A Zn atom (bonded to 3 O; to 4 O without the defect; 2.54 Å from the defect) at an O vacancy holding one H (charge +1; as H on metal; the missing O was bonded to 1 In, 1 Ga and 2 Zn; nearest metals Ga at 1.9 Å, Zn at 2.4 Å, Zn at 2.5 Å, In at 2.8 Å and Ga at 3.3 Å) in a-InGaZnO$_{4}$ cooled at a rate of 270 × 10¹² K/s was studied in DFT-r2SCAN (remark: not checked against measurements; a learned potential made the glass; without the cell's charged background, about 0.2 eV higher per unit of positive charge; with the core hole its sign may differ), where its initial-state chemical shift of the Zn 1s binding energy from its mean in the defect-free film equals 0.28 eV and its Zn 1s binding energy shift in the initial-state approximation, relative to the same atom without the defect equals 0.91 eV.
Within r2SCAN + Boltzmann transport with a constant mean free path, Ta5GeB2 (I4/mcm) (r2SCAN structure) (remark: not checked against measurements) is found to have a Δρ$_{⊥}$/ρ$_{0}$ (orbital, averaged over three axes, Bλ = 100 T·nm) of 2.0 %, a Δρ$_{⊥}$/ρ$_{0}$ (orbital, averaged over three axes, Bλ = 1000 T·nm) of 56 %, a longitudinal orbital MR ratio [ρ(B) − ρ(0)]/ρ(0) at Bℓ = 100 T nm, three-axis mean of 0.62 % and a longitudinal orbital MR ratio [ρ(B) − ρ(0)]/ρ(0) at Bℓ = 1000 T nm, three-axis mean of 9.7 %.
The band of the torsion of OH bonded to Hf (the lower in wavenumber of 2 such; one mode per cell) on amorphous HfO2 with 6.7 OH per nm² (1.2 nm² cell) was studied in rev-vdW-DF2 (remark: such values missed their lab check in r2SCAN+rVV10; one small patch, and a learned potential made the glass; less sure, as it couples to atoms that were held), where its harmonic vibrational wavenumber ν̃ equals 369 cm^-1.
Pd$_{2}$Y$_{3}$Si$_{3}$ (Cmcm) (r2SCAN-optimized geometry with lattice parameters a < b < c) was studied in LAK, where its product of bulk resistivity and electron mean free path for current along a, with constant mean free path equals 25.2 ×10⁻¹⁶ Ω m², its resistivity–mean free path product for transport along b, constant-λ approximation equals 25.1 ×10⁻¹⁶ Ω m², its ρλ along the c axis at constant λ equals 82.5 ×10⁻¹⁶ Ω m² and its ρ·λ (constant-MFP model, with ρ taken as 3/Tr σ) equals 32.7 ×10⁻¹⁶ Ω m².
NbAl$_{3}$ (I4/mmm) (TiAl3-type (D0_22), 0.2 at.% Al-rich) was studied in PBEsol + dilute-defect thermodynamics (remark: the same calculation in r2SCAN missed its lab check on diffusion in compounds), where its effective activation energy of Al vacancy diffusion along the c axis at 300 °C (formation + migration) equals 3.78 eV, its Arrhenius activation energy of D$_{c}$ for the Al antisite-vacancy pair at 300 °C, including defect formation and migration equals 5.71 eV, its Arrhenius activation energy of D$_{c}$ for the Nb antisite-vacancy pair at 300 °C, including defect formation and migration equals 7.86 eV and its apparent activation energy for diffusion parallel to c by the Al interstitial mechanism at 300 °C, formation and migration energies combined equals 4.81 eV.
Within DFT-r2SCAN, a boron-vacancy complex in Si (most favourable atomic arrangement for each defect charge) is found to have an ε(+/0) − E$_{v}$ of 0.10 eV, a pressure coefficient of the (+1/0) transition level relative to the valence band maximum of -29 meV/GPa and a d[E$_{C}$ − ε(+1/0)]/dP of 11 meV/GPa.
An O atom (bonded to 4 In; 3.99 Å from the defect) at an O vacancy holding one H (charge -1; as H on metal; the missing O was bonded to 2 In and 1 Ga; nearest metals In at 1.9 Å, In at 2.1 Å, Ga at 2.9 Å, In at 3.1 Å and Ga at 3.2 Å) in non-crystalline In–Ga–Zn oxide with [In]:[Ga]:[Zn] = 4:2:3 was studied in LAK on r2SCAN geometries (remark: such values missed their lab check; a learned potential made the glass; it may ionize in a larger cell; metals trap two of the electrons, and in HSE06 such forms are almost never as stable as charge +1; includes a lasting rearrangement of the glass), where its oxygen-17 quadrupolar coupling C_Q equals -1.38 MHz.
Within DFT-r2SCAN, Sb on Zr's site in monoclinic ZrO2 (P21/c) (charge +1) (remark: such values missed their lab check) is found to have an initial-state chemical shift of the oxygen 1s binding energy, referenced to the perfect lattice, for the atom with the higher value of 2 distinct kinds lying 3.6 Å from the centre of the defect of 0.21 eV.